First-principles data

We ran r2SCAN on amorphous Ti42C17N41 with one added Cu atom (seeded in the largest open-volume sites and relaxed, site-averaged) (remark: a learned potential made the glass) and found that its Bader charge of Cu at its equilibrium site is 0.42 e, its volume of the Bader basin of Cu at its resting site is 12.7 Å3, its atomic magnetic moment of Cu at a local energy minimum is 0.0 Bohr magnetons and its nearest-neighbor distance of Cu in the relaxed structure is 1.95 angstrom.
When an O atom (bonded to 3 In and 1 Zn; 3.90 Å from the defect) at an O vacancy holding two H (charge 0; as two H on metals; the missing O was bonded to 1 In, 1 Ga and 2 Zn; nearest metals Ga at 1.8 Å, Zn at 2.0 Å, In at 2.2 Å, Zn at 2.3 Å and In at 3.6 Å) in amorphous InGaZnO4 cooled from the melt at 270 K/ps is calculated with HSE06 on r2SCAN geometries (remark: such values missed their lab check; a learned potential made the glass), the nuclear quadrupole coupling constant C_Q of ¹⁷O is 2.50 MHz.
We ran RPBE//rev-vdW-DF2 on the reaction MoHCp(CO)3* → MoHCp(CO)2* + CO* on Mo(110) (remark: this method puts whole depositions too far uphill) and found that its Δ_rE for separately adsorbed species is -0.77 eV.
When the aqueous cleavage of the Zr-O bond of Zr(OH)3-OZr(OH)3 (a cluster model of ZrO2) by H2SO4 (3 further explicit waters, etchant at 1 mol/L, its parts already together, a path on which the metal first binds the new group) is calculated with ωB97M-V/SMD//B3LYP-D4 (remark: this method missed its lab check; includes the metal's uptake of water; the metal may hold too few waters; forms with a further bridge, which can be much lower, were left out), the G(reactant complex) − G(separated reactants) at 25 °C is -120.9 kJ mol⁻¹, the relative Gibbs energy of TS1 (Zr-O formation, 25 °C, separated reactants taken as zero) is -95.7 kJ mol⁻¹, the relative Gibbs energy of intermediate 1 (bond intact, new group other than H2O on the metal center, 25 °C, separated reactants = 0) is -161.5 kJ mol⁻¹, the Gibbs free energy change at 25 °C from the separated reactants to the second intermediate, with the bond intact and a new non-water ligand on the metal center is -126.1 kJ mol⁻¹, the Gibbs free energy of TS3 (Zr-O bond cleavage) relative to the separated reactants at 25 °C is -110.5 kJ mol⁻¹ and the Gibbs energy ΔG of the post-reactive complex relative to the reactants at infinite separation (25 °C) is -112.9 kJ mol⁻¹.
When the reaction SiMe2(NMe2)2 → SiMe2(NMe2)* + NMe2* (SiMe2(NMe2)2 = bis(dimethylamino)dimethylsilane) on clean (0001) surface of ruthenium (simulation cell cross-section 1.01 nm²) is calculated with rev-vdW-DF2//r2SCAN+rVV10 (remark: r2SCAN+rVV10 missed its lab check on barriers), the E_a from the adsorbed state is 0.62 eV and the ΔE_TS (vs. separated reactants) is -1.00 eV.
We ran DD-PBE0 + transition-state theory with r2SCAN prefactors on H interstitial in amorphous In-Zn-O (In:Zn = 1:5) (remark: a learned potential made the glass; the activation energy is too high, to judge by measurements) and found that its σ(E_a) of the defect diffusivity across samples, q = +1, T = 100–400 °C is 0.16 eV.
When the reaction AlH(Me-amd)* → AlH* + Me-amd* on Ir(111) (Me-amd: N,N'-dimethylacetamidinate) is calculated with rev-vdW-DF2 (remark: this method missed its lab check; a bond is so stretched that an adsorbate may be little more than its pieces), the activation energy from the adsorbed reactant is 0.69 eV.
When an O vacancy with added 2 H near the interface of HfO2 on Si(001) (0.3 Å into the amorphous HfO2 from interface 1, the upper (001) face of Si against HfO2) is calculated with r2SCAN (remark: one site in one model; the defect moves or rebonds away from this site; a nearby site is lower; not checked against measurements), the binding energy (positive if bound) relative to 2 separate atoms of interstitial H 6.9 Å into the amorphous HfO2 (Fermi level at mid-gap of Si) is 0.47 eV and the binding energy (positive if bound) relative to 2 separate atoms of interstitial H 6.9 Å into the amorphous HfO2 (Fermi level at the CBM of Si) is 1.23 eV.